Simulation summary

formula & system & method & remark & result \\
\hline
hydroxylated α-cristobalite SiO2(101) (single silanols, 4.9 OH/nm²) & reaction O-Ta(NMe2)4* + H2 → O-TaH(NMe2)3* + HNMe2 (co-reactant's ligand exchange; following O-H* + Ta(NMe2)5 → O-Ta(NMe2)4* + HNMe2; the grafted Ta is bonded to one O of the surface), 1.63 nm² surface cell & HSE06-D3(BJ)//r2SCAN+rVV10 & not checked against measurements & adsorption energy before reaction (negative if bound) -0.07 eV; reaction energy (from the separated reactants to the separated products) 0.65 eV; reaction energy (from the separated reactants to the separated products, at the best site found) 0.40 eV; reaction energy (from the separated reactants to the adsorbed products, before desorption) -0.25 eV; desorption energy of the gaseous product 0.90 eV \\
Si(001)-(2×1) with SB steps lacking rebonded edge atoms and H passivation away from the reaction site & reaction SbH3(g) → SbH2* + H* (dissociative adsorption) at two neighbouring atoms of a step's edge (bare Si and bare Si), surface cell area 4.73 nm² & r2SCAN+rVV10 & not checked against measurements; a structure isn't fully relaxed; its electronic state is in doubt & adsorption energy before reaction (negative if bound) -0.36 eV \\
Ge(111), with one H on each top Ge atom & etch step (*Ge)3GeH + CF3(g) → (*Ge)3Ge• + CHF3(g) (CF3• taking H), 1.25 nm² cell & HSE06-D3(BJ)//r2SCAN+rVV10 & not checked against measurements & adsorption energy before reaction (negative if bound) -0.13 eV; reaction energy (from the separated reactants to the separated products) -1.53 eV; reaction energy (from the separated reactants to the adsorbed products, before desorption) -1.69 eV; desorption energy of the gaseous product 0.16 eV \\